First-principles data

PtMo2Ti in No. 216; MACE-MPA-0 (machine-learned potential); volume 15.6 Å³ per atom